r2SCAN+rVV10 predicts that the initially bare bixbyite Y₂O₃(111) surface at an adsorbed HCl coverage of 3.1 nm⁻² (1.94 nm² cell) (remark: a rebuilt layer, which a real surface needn't reach; from a provisional projection) has a mean Cl-Y ICOHP for added chlorine bonded to 3 Y of -2.14 eV and a ⟨ICOBI⟩(Cl–Y), added Cl, CN_Y = 3 of 0.31.